DFT results

formula; space group; case; method; remark; result
Au; Fm-3m; in tension along [100], other stresses relaxed; RPBE; past the first instability in r2SCAN; "true stress at 10% tensile strain 4.36 GPa; true stress at 12.5% tensile strain 5.60 GPa; true stress at 15% tensile strain 6.80 GPa; true stress at 17.5% tensile strain 7.87 GPa; true stress at 20% tensile strain 8.75 GPa; true stress at 22.5% tensile strain 9.39 GPa"
WSi2; I4/mmm; C11b structure, in uniaxial strain normal to (100), lateral lattice held; DFT-PBEsol; -; "true stress at 1.2% tensile strain 5.16 GPa; true stress at 3% tensile strain 12.2 GPa; true stress at 6% tensile strain 22.1 GPa; true stress at 9% tensile strain 30.1 GPa; true stress at 12% tensile strain 36.5 GPa; true stress at 15% tensile strain 41.2 GPa"